Computed values

Within DFT (r2SCAN), RbPd2F6 (Fd-3m) is found to have a net moment of 0.33 μB/atom.

Within r²SCAN+rVV10, orthorhombic Ru$_{3}$S$_{5}$F$_{2}$ (Pca2$_{1}$) is found to have a density of 5.70 g/cm³, an energy above competing phases of 42 meV/atom, a cohesive energy of 4.72 eV/atom and a states at Fermi level of 0.18 per eV per atom.